Simulation summary

[OFR2] Hf4GaGeC2 [P-6m2]: volume = 15.8 Å^3/atom
[SevenNet-l3i5 (machine-learned potential)] Cu2Ge [P4/nmm]: volume = 14.0 Å^3/atom
[PET-OMat-S (machine-learned potential)] BaCuGa3 [I4mm], (001) biaxial strain, ε = +2.4%: volume = 22.5 Å^3/atom
[hybrid DFT (HSE06)] BaSrAu2S2Br2 [P4mm]: calculated band gap = 0.00 eV
[vdW-DF2] Ga4Al2PSb5 [P3m1], +1.5% uniaxial strain along [1-100]: volume = 31.1 Å^3/atom
[DFT (r2SCAN)] La2FeGaC [P4/mmm]: crystal density = 6.327 g/cm3, mean distance to the closest neighbouring atom = 2.484 Å, unit-cell edge length a = 5.412 Å, unit-cell edge length c = 3.722 Å, mean La-site bond distance (CN = 2) = 2.706 Å
[MS1] TiMnTe4 [C2/m], at 8 GPa: DOS near EF (about ±0.2 eV) = 0.410 states/eV per atom, spin polarization near the Fermi level = 33.96 %, largest single-site spin moment (m_max) = 3.354 μB
[TASK] C4H8N3O4P [P1]: calculated band gap = 4.26 eV